Task: estimate the HSE06 result for σ-Ni2P2O7 [P21/c] (remark: not the ground state).
Answer: shortest distance between two atoms 1.519 Å

Q: What does HSE06 give for CaTi₂WO₈ [C2/m]?
A: The shortest distance between two atoms is 1.767 Å.